DFT results

HSE06 run on diamond (carbon), substitutional bromine atom, atoms exchanged with reservoirs of the pure elements (remark: not checked against measurements) finished: formation energy in the -1 charge state with the Fermi level at the valence band maximum = 22.87 eV
r2SCAN with HSE06 band edges run on ordered Ga0.125Al0.875N (Cm, #8), phosphorus replacing gallium, ordered alloy, at the chemical-potential limit that minimizes the defect formation energy, μ_P = -0.78 eV and μ_Ga = -0.27 eV referenced to the elements (remark: not checked against measurements) finished: formation energy in the +2 charge state with the Fermi level at the valence band maximum = -3.45 eV, formation energy in the 0 charge state with the Fermi level at the valence band maximum = 4.62 eV, energy of defect formation with the Fermi level at the gap centre = 1.78 eV